First-principles data

an O dangling bond (backed by two Hf) with F in place of the O near the interface of amorphous HfO2 on monolayer MoS2, 1.4 Å into the amorphous HfO2 from interface 2 by r2SCAN+rVV10 (remark: one site in one model; not checked against measurements) -> passivation reaction energy (negative if exothermic) exchanging atoms with F2 molecules and O2 molecules (Fermi level at mid-gap of monolayer MoS2) -2.69 eV